Simulation summary

Compound & Space group & Functional & Calculated direct band gap [eV] \\
\hline
rubidium indium hydride RbInH$_4$ & I4$_1$/a, tetragonal & hybrid DFT (HSE06) & 5.47 \\